GGA-PBE run on Al2 Rh1 Ru1 (Fm-3m, no. 225) finished: cell volume per atom = 13.5 Å3/atom
PET-OMat-S (machine-learned potential) run on Cd2 O1 Te1 (P3m1, no. 156) finished: cell volume per atom = 25.5 Å3/atom